crystal & symmetry & system & theory & electron affinity (EA) [eV] \\
\hline
SrCaSn & F$\bar{4}$3m & (110) facet, 16.3 Å thick film & TASK & 1.96 \\